hybrid DFT (HSE06) gives La$_{12}$BiMg$_{3}$Al$_{5}$Se$_{27}$ [P1, #1] a bandgap calculated with spin–orbit coupling (SOC) of 1.83 eV.